First-principles data

formula, space group, case, theory, result
NbSSe, R3m, "P substituting for S, 25% P", r²SCAN, density of states within about 0.4 eV of the Fermi level 0.557 states/eV per atom
ReMo3S8, #25, -, PBE+D3(BJ), density of states within about 0.4 eV of the Fermi level 0.240 states/eV per atom; shear modulus (Hill average) 42.91 GPa; Young's modulus (Hill average) 102.9 GPa; Poisson's ratio (Hill average) 0.199